DFT results

r²SCAN run on Be6Nb8V in Pm, two solute atoms far from each other finished: shortest V···V pair distance d_min = 5.550 Å